compound; space group; functional; electron effective mass [m_e]
CuAgGa4As2S4; C222; r2SCAN; 0.10